tantalum disilicide [I4/mmm] by r2SCAN -> a-axis resistivity at 300 K 8.9 micro-ohm cm, resistivity parallel to c at 300 K 12 micro-ohm cm; vs experiment: TaSi2 (CrSi2 type, P6222): resistivity = 40.1 μΩ cm (single crystal, in the basal plane, 298 K); TaSi2 (P6222): resistivity = 20.2 μΩ cm (single crystal, along c, 293 K)
Zn<sub>3</sub>RhSr<sub>4</sub> [Pmm2] by r2SCAN -> a-axis resistivity at 300 K 24 micro-ohm cm, ρ (I ∥ b) at 300 K 49 micro-ohm cm, resistivity parallel to c at 300 K 120 micro-ohm cm
Ga<sub>2</sub>Fe<sub>3</sub> [R-3m] by PBEsol -> a-axis resistivity at 300 K 37 micro-ohm cm, resistivity parallel to c at 300 K 24 micro-ohm cm
Sn<sub>2</sub>PdRhBa [P4/nmm] by r2SCAN -> a-axis resistivity at 300 K 21 micro-ohm cm, resistivity parallel to c at 300 K 44 micro-ohm cm
Ga<sub>3</sub>ZnCa [I-4m2] by r2SCAN -> a-axis resistivity at 300 K 10 micro-ohm cm, resistivity parallel to c at 300 K 30 micro-ohm cm
AlZn<sub>3</sub>Ca<sub>3</sub> [Cmcm] by r2SCAN -> a-axis resistivity at 300 K 20 micro-ohm cm, ρ (I ∥ b) at 300 K 80 micro-ohm cm, resistivity parallel to c at 300 K 35 micro-ohm cm
La2Rh5B4 [Fmmm] by r2SCAN -> a-axis resistivity at 300 K 62 micro-ohm cm, ρ (I ∥ b) at 300 K 26 micro-ohm cm, resistivity parallel to c at 300 K 100 micro-ohm cm
Al<sub>3</sub>ZnSc<sub>4</sub> [R-3m] by r2SCAN -> a-axis resistivity at 300 K 18 micro-ohm cm, resistivity parallel to c at 300 K 19 micro-ohm cm
Al<sub>4</sub>Ba [I4/mmm] by r2SCAN -> a-axis resistivity at 300 K 18 micro-ohm cm, resistivity parallel to c at 300 K 67 micro-ohm cm
2H-silver nickelate [P6<sub>3</sub>/mmc] by PBEsol -> a-axis resistivity at 300 K 130 micro-ohm cm, resistivity parallel to c at 300 K 200 micro-ohm cm
Ga<sub>2</sub>Au<sub>2</sub>Sr [P4/nmm] by PBEsol+SOC -> a-axis resistivity at 300 K 27 micro-ohm cm, resistivity parallel to c at 300 K 84 micro-ohm cm
ZnAu<sub>4</sub>AgMg<sub>2</sub> [P4/mmm] by PBEsol+SOC -> a-axis resistivity at 300 K 7.0 micro-ohm cm, resistivity parallel to c at 300 K 7.5 micro-ohm cm